zinc-blende gallium monophosphide, C_Ga / DD-RSH-CAM (remark: this method missed its lab check) / upper limit of the stable charge-state range 1 e
β-trisilicon tetranitride in P6₃/m, #176, (Mg_Si + O_N) complex, charge +1, spin 1, on the N site with 3 Si at a mean 1.74 Å, about C1 symmetry, nucleus: O with 2 Si at 1.68 to 1.71 Å and 1 Mg at 1.94 Å, part of the defect, 3.24 Å from the atom with the most spin / DD-PBE0 on HSE06 geometries / Fermi contact hyperfine coupling a_iso of ¹⁷O 0.69 MHz / anisotropic ¹⁷O hyperfine coupling constant b (A∥ = a + 2b) -0.19 MHz / quadrupolar coupling constant χ of oxygen-17 -5.24 MHz / spin-up minus spin-down electron count in the atom's Voronoi cell 0.001 electrons
dissociation of adsorbed SiH₃ into adsorbed SiH₂ and H on Mo(110) / harmonic transition-state theory on rev-vdW-DF2 (remark: this method missed its lab check on barriers) / lg(k_fwd/s⁻¹) at 200 °C 12.1 / lg(k_fwd/s⁻¹) at 300 °C 12.2 / lg(k_fwd/s⁻¹) at 400 °C 12.3 / log10 of the reverse rate constant in s⁻¹ at 300 °C, per site at unit coverages 8.4
In-Ga-Zn oxide (amorphous, 4:1:1 metal atomic ratio), hydroxyl's O at interstitial H (charge +1) / LAK with a full core hole on r²SCAN geometries (remark: such values missed their lab check; a learned potential made the glass; some sites aren't minima in HSE06; some sites include a lasting rearrangement of the glass) / standard deviation (1σ) of the O K-edge absorption centroid shift over 16 sites 0.21 eV / shift of the centroid of the O K-edge absorption (relative to the same atom without the defect, mean over the 3 sites where it's bonded to 2 In) 1.13 eV / O K-edge XAS center-of-mass shift vs. the same atom with no defect (avg. of the 5 sites with 2 O–In and 1 O–Zn bonds) 1.11 eV / shift of the centroid of the O K-edge absorption (relative to the same atom without the defect, mean over the 5 sites where it's bonded to 3 In) 1.05 eV
amorphous Hf2Si2O5N2, reaction Hf-N + NH3 → Hf-NH2 + H-N of one molecule with one Hf-N bond, at one 2.33 Å bond picked as typical, with the attacked Hf bonded to 6 O and 1 N, and the leaving N to 1 Si and 3 Hf at angles of 90°, 101° and 114° to the bond / rev-vdW-DF2 on r²SCAN+rVV10 geometries (remark: not checked against measurements; a learned potential made the glass; other bonds change too; the search is unsure in glasses with a metal; includes a lasting rearrangement of the glass) / pre-reactive complex energy relative to the separated reactants (free molecule and empty glass) 0.60 eV
aqueous equilibrium [MoO3(OH)]⁻ + C6H5NO2 ⇌ [MoO3(C6H4NO2)(H2O)]⁻, ligand, in any protonation state: picolinate / r²SCAN-D4/SMD//B3LYP-D4 with no outer waters (remark: not checked against measurements, and ωB97M-V/SMD's mean absolute error on binding constants is 8.1 log units) / decimal logarithm of the equilibrium constant K at 25 °C 1.2
single N-for-O substitution in a low-density model of amorphous InGaZnO₄ at 5.53 g/cm³, site: O, original coordination: 2 Ga (1.81, 1.90 Å) + 1 In (2.14 Å), Fermi level: CBM, reference states: ½N₂ and ½O₂ / HISS (remark: a learned potential made the glass; not checked against measurements, and a related check on crystals missed; a single hole may be bound too weakly; one site in one model) / E_form, charge state 0 4.71 eV
alpha-quartz germanium(IV) oxide, F_O, charge 0, spin 1/2, about C1 symmetry, nucleus: O with 2 Ge at 1.74 to 1.77 Å, 1.77 Å from the atom with the most spin / hybrid DFT (HSE06) (remark: this charge is never the stable one) / Fermi contact hyperfine coupling a_iso of ¹⁷O -84.0 MHz / anisotropic ¹⁷O hyperfine coupling constant b (A∥ = a + 2b) -20.4 MHz / quadrupolar coupling constant χ of oxygen-17 -6.73 MHz / asymmetry of the EFG tensor 0.73 / spin-up minus spin-down electron count in the atom's Voronoi cell 0.122 electrons / site-projected net spin of s character (PAW sphere) 0.010 electrons
monoclinic hafnium(IV) oxide in P2₁/c, #14, (Al_Hf + Sn_Hf) complex, charge -1, atom: Sn with 7 O at 2.04 to 2.60 Å, part of the defect / HSE06 ΔSCF on r²SCAN geometries (remark: such values missed their lab check, which had only other elements) / Sn 3d core-level shift with respect to Sn_Hf in the 0 charge state -0.10 eV
non-crystalline Al₂O₃ with 7.2 surface OH groups per square nanometer, reaction CF3C2H4SH → C3H4F3S* + H* (by S-H scission), cell footprint 1.11 nm² / optB88-vdW//r²SCAN+rVV10 (remark: r2SCAN+rVV10 missed its lab check on barriers; a lower path may exist; one patch of a glass that a learned potential made; the slab has a lower form) / ΔE‡ (from the adsorbed state) 0.90 eV / ETS relative to the separated reactants -0.16 eV
gas-phase dissociative electron attachment e⁻ + Zr(NEtMe) → Zr⁻ + NEtMe / PBE0-D3(BJ)//ωB97X-D3(BJ) (remark: not checked against measurements; a ground state's spin is unsure; an atom's spin-orbit lowering may be too small) / thermochemical threshold Eth(0 K) 2.87 eV
amorphous In-Ga-Zn oxide (In:Ga:Zn = 1:2:1), O atom (bonded to 2 Ga and 1 Zn; 2.52 Å from the defect) at interstitial H (charge -1; as H on metal; nearest metals Ga at 1.7 Å, Zn at 1.7 Å, Ga at 2.5 Å, Zn at 2.7 Å and Ga at 3.0 Å) / HSE06 on r²SCAN geometries (remark: such values missed their lab check; a learned potential made the glass; usually not the lowest form at this charge; includes a lasting rearrangement of the glass) / C_Q(¹⁷O) 4.82 MHz
clean AlN(101̄0) surface, C atom (in C2H5S; bonded to 3 H and C) of reacted EtSH (split into C2H5S (on Al) and H (on N)), adsorbate coverage of 1.08 per nm² / r²SCAN on r²SCAN+rVV10 geometries (remark: other products may be lower) / ground-state q_Bader(C) 0.07 e / Bader charge of C with the core hole (hole charge included) -1.09 e / increase in the adsorbate's Bader electron population with the core hole (an overestimate of the charge transfer) 0.14
SiO₂/Si₃N₄ interface, N atom (bonded to 3 Si at 1.67 to 1.84 Å; 1.8 Å from the defect's centre; 1.8 Å into the amorphous Si3N4 from the interface) at a Si dangling bond (backed by two N and one O) (charge 0; spin moment 1 μB; 0.7 Å into the amorphous Si3N4 from the interface) in a stack / r²SCAN ΔSCF on HSE06 geometries (remark: atoms' shifts narrowly missed their lab check; one small model of the interface; the mean of any spin-split line) / N 1s binding energy shift with respect to the same atom without the defect -0.05 eV
gas-phase dissociative ionization e⁻ + PGMEA → CH3OCH2CHCH3⁺ (rearranged) + OAc + 2 e⁻, parent molecule: 1-methoxy-2-propyl acetate / B2GP-PLYP-D3(BJ)//ωB97X-D3(BJ) (remark: this method's mean absolute error is over its lab check's limit) / thermochemical threshold Eth(0 K) 9.66 eV
gaseous Co(NO)⁺, doublet, cation of: nitrosylcobalt / ωB97X-D3(BJ) / interatomic distance d(Co-N) 1.756 Å